Simulation summary

Q: What does rVV10 give for KH4WNS4 (I-4)?
A: The enthalpy of formation is -0.65 eV per atom.

Q: What does HSE06 hybrid DFT give for ZnW (P2₁/m) (remark: doubtful: it includes the strain energy of another functional's geometry)?
A: The enthalpy of formation is 0.22 eV per atom.